Simulation summary

crystal & case & functional & remark & result \\
\hline
surface-hydroxylated m-ZrO$_2$($\bar{1}$11) (4.5 OH_br/nm²) & C atom (in C12H33HfN4; bonded to 3 H and N; one of 4 alike) of reacted Hf(NEtMe)4 (turned into C12H33HfN4 (with H from the slab, on O and Zr)), coverage 0.75 per nm² & HSE06 ΔSCF on r2SCAN+rVV10 geometries & its lab check passed, but had no case like this; other products may be lower & BE(C 1s) relative to E$_{vac}$ of the surface prior to adsorption (single-line experimental calibration) 290.25 eV \\
α-cristobalite SiO$_2$(101) surface with 4.9 single silanol groups per nm² & band of the C-H stretch of CH2 bonded to C and N (the higher in wavenumber of 2 such; one mode per cell) at the reacting site after the step O-H* + Hf(NEtMe)4 → O-Hf(NEtMe)3* + HNEtMe, 1.6 nm² cell & rev-vdW-DF2 & the product may have lower forms & mean bond distance of the stretching bonds 1.106 angstrom \\
Al(CH3CH(CH2)CH3)2Cp adsorbed on Al-terminated Al3Ta(110) & - & optB88-vdW//rev-vdW-DF2 & the same calculation in rev-vdW-DF2 missed its lab check on binding energies; some starts fell apart, so it may be short-lived & ΔG$_{ads}$ (harmonic approximation, 200 °C, 10 Pa) 0.39 eV; ΔG$_{ads}$ (harmonic approximation, 300 °C, 10 Pa) 0.71 eV; ΔG$_{ads}$ (harmonic approximation, 400 °C, 10 Pa) 1.02 eV \\
rupture of the Si–N linkage upon H$_2$PO$_4$⁻ attack on Si(NH$_2$)$_3$–NHSiH$_3$ (a molecular model of silicon nitride) in aqueous media & 3 further explicit waters, etchant at 1 mol/L, associative path & r2SCAN-D4/SMD//B3LYP-D4 & this method missed its lab check & ΔG(separated reactants → product complex) at 25 °C -31.6 kJ mol⁻¹ \\